formula, space group, functional, result
Cd₂Hg₄S₃Se₃, "Cm, monoclinic", PET-OMAD-S (machine-learned potential), polycrystalline shear modulus in the Voigt-Reuss-Hill approximation 14.26 GPa; Hill-averaged Young's modulus 39.32 GPa; ν_VRH 0.379
Ba₆Sn₃AlIn₂, "Cm, monoclinic", PET-OMat-S (machine-learned potential), polycrystalline shear modulus in the Voigt-Reuss-Hill approximation 6.82 GPa; Hill-averaged Young's modulus 17.78 GPa; maximum phonon frequency at Γ (simulation cell) 236.0 cm-1; energy relative to the composition-weighted average of Ba₂SnAl and Ba₂SnIn in their R3m forms 1.345 meV atom⁻¹; ν_VRH 0.303; polycrystalline longitudinal sound velocity 2.359 km/s
MgHgS₂, "Cm, monoclinic", PET-OMAD-S (machine-learned potential), polycrystalline shear modulus in the Voigt-Reuss-Hill approximation 20.26 GPa; Hill-averaged Young's modulus 53.96 GPa; ν_VRH 0.332; polycrystalline longitudinal sound velocity 3.804 km/s; transverse acoustic velocity vT in polycrystalline form 1.909 km/s; θD from the mean sound velocity 229.0 K
Pd8CuSi2, Immm, PET-MAD-S 1.6 (machine-learned potential), polycrystalline shear modulus in the Voigt-Reuss-Hill approximation 51.48 GPa; Hill-averaged Young's modulus 139.9 GPa; ν_VRH 0.359; polycrystalline longitudinal sound velocity 4.786 km/s; transverse acoustic velocity vT in polycrystalline form 2.247 km/s; θD from the mean sound velocity 309.7 K
Sc₂HfZr₅N₈, "I4/mmm, tetragonal", PET-OMat-S (machine-learned potential), polycrystalline shear modulus in the Voigt-Reuss-Hill approximation 149.9 GPa; Hill-averaged Young's modulus 369.2 GPa; maximum phonon frequency at Γ (simulation cell) 525.6 cm-1; energy relative to the composition-weighted average of ScZr₃N₄ and ScHf₃N₄ in their Pm3̄m forms -2.303 meV atom⁻¹; ν_VRH 0.232; polycrystalline longitudinal sound velocity 7.672 km/s
Fe₃Ru₅Co₂Ni₄, "Amm2, orthorhombic", PET-OMat-S (machine-learned potential), polycrystalline shear modulus in the Voigt-Reuss-Hill approximation 109.7 GPa; Hill-averaged Young's modulus 261.5 GPa; maximum phonon frequency at Γ (simulation cell) 257.8 cm-1; ν_VRH 0.192; polycrystalline longitudinal sound velocity 5.317 km/s; transverse acoustic velocity vT in polycrystalline form 3.284 km/s
MgCu₂SiS₂Te₂, "Fmm2, orthorhombic", MACE-MPA-0 (machine-learned potential), polycrystalline shear modulus in the Voigt-Reuss-Hill approximation 18.53 GPa; Hill-averaged Young's modulus 49.51 GPa; maximum phonon frequency at Γ (simulation cell) 392.6 cm-1; ν_VRH 0.336; polycrystalline longitudinal sound velocity 4.118 km/s; transverse acoustic velocity vT in polycrystalline form 2.046 km/s
Zr₃PdPtNiAl₃, "P6̄, hexagonal", MACE-MPA-0 (machine-learned potential), polycrystalline shear modulus in the Voigt-Reuss-Hill approximation 40.92 GPa; Hill-averaged Young's modulus 111.3 GPa; maximum phonon frequency at Γ (simulation cell) 294.7 cm-1; ν_VRH 0.360; polycrystalline longitudinal sound velocity 4.956 km/s; transverse acoustic velocity vT in polycrystalline form 2.316 km/s
NbV₃Ir₄, "I4/mmm, tetragonal", PET-OMAD-S (machine-learned potential), polycrystalline shear modulus in the Voigt-Reuss-Hill approximation 110.3 GPa; Hill-averaged Young's modulus 291.7 GPa; maximum phonon frequency at Γ (simulation cell) 267.5 cm-1; ν_VRH 0.322; polycrystalline longitudinal sound velocity 5.293 km/s; transverse acoustic velocity vT in polycrystalline form 2.710 km/s
TiNb2C, Pmn21, PET-MAD-S 1.6 (machine-learned potential), polycrystalline shear modulus in the Voigt-Reuss-Hill approximation 74.34 GPa; Hill-averaged Young's modulus 193.4 GPa; maximum phonon frequency at Γ (simulation cell) 689.7 cm-1; energy relative to the composition-weighted average of Nb₃C and Ti₃C in their Pmmn forms 1.219 meV atom⁻¹; ν_VRH 0.301; polycrystalline longitudinal sound velocity 6.148 km/s
PdNiAu₆, "I4/mmm, tetragonal", SevenNet-l3i5 (machine-learned potential), polycrystalline shear modulus in the Voigt-Reuss-Hill approximation 18.89 GPa; Hill-averaged Young's modulus 54.10 GPa; elastic tensor component C11 153.8 GPa; elastic tensor component C12 113.0 GPa; elastic tensor component C13 128.3 GPa; elastic tensor component C33 152.2 GPa
RbK₂Br₃, "P1, triclinic", r²SCAN, polycrystalline shear modulus in the Voigt-Reuss-Hill approximation 7.22 GPa; Hill-averaged Young's modulus 18.62 GPa; energy relative to the composition-weighted average of RbBr and KBr in their R3m forms 4.619 meV atom⁻¹; ν_VRH 0.290; polycrystalline longitudinal sound velocity 2.886 km/s; transverse acoustic velocity vT in polycrystalline form 1.569 km/s
cubic monocalcium silicate perovskite, "Pm3̄m, cubic", LDA, polycrystalline shear modulus in the Voigt-Reuss-Hill approximation 174.6 GPa; Hill-averaged Young's modulus 424.9 GPa; elastic tensor component C11 412.3 GPa; elastic tensor component C12 169.3 GPa; elastic tensor component C44 222.6 GPa; ν_VRH 0.217
Cd₃ZnTeSe₃, "Cm, monoclinic", PET-OMat-S (machine-learned potential), polycrystalline shear modulus in the Voigt-Reuss-Hill approximation 17.30 GPa; Hill-averaged Young's modulus 45.83 GPa; maximum phonon frequency at Γ (simulation cell) 186.9 cm-1; energy relative to the composition-weighted average of Cd₃ZnTe₄ and Cd₃ZnSe₄ in their I4̄2m forms 7.871 meV atom⁻¹; ν_VRH 0.325; polycrystalline longitudinal sound velocity 3.526 km/s
LiHg2GaTe4, I-42m, PBEsol, polycrystalline shear modulus in the Voigt-Reuss-Hill approximation 13.13 GPa; Hill-averaged Young's modulus 35.00 GPa; elastic tensor component C11 46.23 GPa; elastic tensor component C12 28.49 GPa; elastic tensor component C13 29.80 GPa; elastic tensor component C33 44.90 GPa
Hg₂ZnCdS₄, "Cm, monoclinic", PET-OMat-S (machine-learned potential), polycrystalline shear modulus in the Voigt-Reuss-Hill approximation 19.60 GPa; Hill-averaged Young's modulus 52.43 GPa; ν_VRH 0.338; polycrystalline longitudinal sound velocity 3.684 km/s; transverse acoustic velocity vT in polycrystalline form 1.824 km/s; θD from the mean sound velocity 208.7 K